Simulation summary

Pb(001) on Ti-ended Ti2AlN(0001) (211 MAX structure) / r2SCAN+rVV10 / work of separation (WoS): 2.64 J/m2 / effective work of adhesion min(W_sep, 2γ_metal): 0.93 J/m2 / Young–Dupré contact angle: 0 degrees / interfacial spacing d: 2.43 Å
film of Sn (100) on SnO2 (100) / r2SCAN+rVV10 / interfacial spacing d: 2.17 Å
amorphous Hf0.9Si0.1O2 on Ga2AsP / r2SCAN (remark: a learned potential made the glass; this method failed its lab check) / insulator density: 8.129 g/cc / optical dielectric constant of the insulator: 3.819
orthorhombic TiSi (110) deposited on tetragonal Nb5Te4 (100) / r2SCAN+rVV10 / work of interfacial separation: 0.95 J/m2 / shortest distance across the interface: 2.47 Å / ΔΦ (TiSi relative to Nb5Te4): 0.04 eV